Simulation summary

SevenNet-l3i5 (machine-learned potential) predicts that Al₂SnO₅ in P1̄ ((001) biaxial strain, ε∥ = +1.6%, ε⊥ = 0) has a strain-induced change in total energy of 4.961 meV/atom and a half-trace of the in-plane stress tensor (compression negative) of 4.379 GPa.
MACE-MPA-0 (machine-learned potential) predicts that TiSiC₂ in P3m1 (-1% (0001) biaxial strain) has a strain-induced change in total energy of 2.838 meV/atom and a half-trace of the in-plane stress tensor (compression negative) of -3.897 GPa.
PET-OMat-S (machine-learned potential) gives O3-LiNiO₂ (+1.5% (0001) biaxial strain) a strain-induced change in total energy of 3.393 meV/atom and a half-trace of the in-plane stress tensor (compression negative) of 4.047 GPa.
PBE gives ordered Sc₀.₈₇₅In₀.₁₂₅N in R3̄m ([0001], [11̄00] shear strain component = +1.12%) a strain-induced change in total energy of 0.560 meV/atom and a stress in shear of 1.372 GPa.
GFN1-xTB (tight binding) gives rock-salt AgCl ([001], [110] shear strain component = +3%) a strain-induced change in total energy of 0.155 meV/atom and a stress in shear of 0.079 GPa.
PBEsol gives AgAuTe in Cmcm (-4.5% uniaxial strain along [001]) a strain-induced change in total energy of 3.923 meV/atom and an applied uniaxial stress (σ > 0 for tension) of -1.169 GPa.
r²SCAN predicts that ZrSi₃O₈ in Fmm2 (+1.5% (100) biaxial strain) has a strain-induced change in total energy of 3.680 meV/atom and a half-trace of the in-plane stress tensor (compression negative) of 2.094 GPa.
PBEsol predicts that Co₃Cu in I4/mmm (+1.6% (110) biaxial strain) (remark: doubtful) has a strain-induced change in total energy of 5.923 meV/atom.
PET-OMAD-S (machine-learned potential) predicts that δ-Ni₂Si (-0.5% [001] uniaxial strain) has a strain-induced change in total energy of 0.222 meV/atom and an applied uniaxial stress (σ > 0 for tension) of -1.340 GPa.
PBEsol predicts that LaP₅ in P2₁/m (+0.75% (001) biaxial strain) (remark: doubtful: this method may have relaxed the cell to another structure than the given one) has a strain-induced change in total energy of 0.972 meV/atom and a half-trace of the in-plane stress tensor (compression negative) of 1.073 GPa.
PBEsol predicts that LaYAl₂O₆ in I4̄2m (+0.8% (001) biaxial strain) has a strain-induced change in total energy of 1.277 meV/atom and a half-trace of the in-plane stress tensor (compression negative) of 2.712 GPa.
PBE predicts that orthorhombic NiGe (-0.8% (010) biaxial strain) (remark: doubtful) has a strain-induced change in total energy of 1.033 meV/atom.
MACE-MPA-0 (machine-learned potential) predicts that Ba₂RuVO₆ in P4/mmm (+2% [110] uniaxial strain) has a strain-induced change in total energy of 2.941 meV/atom and an applied uniaxial stress (σ > 0 for tension) of 3.529 GPa.
PET-OMat-S+D3(BJ) (machine-learned potential) gives ordered ZnS₀.₅Se₀.₅ in P4̄m2 (+0.8% (110) biaxial strain) a strain-induced change in total energy of 0.644 meV/atom and a half-trace of the in-plane stress tensor (compression negative) of 0.627 GPa.
PBEsol gives Ge9Si in I-4m2 (-2.4% biaxial strain in the (001) plane) a strain-induced change in total energy of 11.62 meV/atom and a half-trace of the in-plane stress tensor (compression negative) of -3.452 GPa.
PBE predicts that Pb₃S₂Se in P3̄m1 (-0.75% [0001] uniaxial strain) has a strain-induced change in total energy of 0.274 meV/atom and an applied uniaxial stress (σ > 0 for tension) of -0.372 GPa.
PBEsol predicts that TaNbVN₃ in P6̄ (+1% (112̄0) biaxial strain) has a strain-induced change in total energy of 3.666 meV/atom and a half-trace of the in-plane stress tensor (compression negative) of 5.722 GPa.
PBEsol predicts that CdZn₂O₃ in I4̄m2 (-0.75% (001) biaxial strain) has a strain-induced change in total energy of 0.331 meV/atom and a half-trace of the in-plane stress tensor (compression negative) of -0.629 GPa.
PBE gives LiFe₆Ge₃Si in R3m (-3.6% [0001] uniaxial strain) (remark: doubtful) a strain-induced change in total energy of 10.88 meV/atom.
PBEsol gives Cd₂HgSeTe₂ in P3m1 (+1.5% (0001) biaxial strain) a strain-induced change in total energy of 2.824 meV/atom and a half-trace of the in-plane stress tensor (compression negative) of 0.986 GPa.
PBEsol gives BaPbS₂ in R3̄m (-3% [112̄0] uniaxial strain) a strain-induced change in total energy of 4.518 meV/atom and an applied uniaxial stress (σ > 0 for tension) of -1.639 GPa.
LDA gives ordered MgScAl₀.₅Ga₀.₅O₄ in Pm (+1.6% [100] uniaxial strain) a strain-induced change in total energy of 1.570 meV/atom and an applied uniaxial stress (σ > 0 for tension) of 3.102 GPa.
PBE+D3(BJ) predicts that CdI2-type MgBr₂ in P3̄m1 (+0.5% (0001) biaxial strain) has a strain-induced change in total energy of 0.240 meV/atom and a half-trace of the in-plane stress tensor (compression negative) of 0.360 GPa.
PBE+D3 gives a free-standing 2D crystal of Ge₂CO₂ (isotropic in-plane strain of -3%) a strain-induced change in total energy of 20.79 meV/atom and a mean normal membrane stress (tension positive) of -6.067 N/m.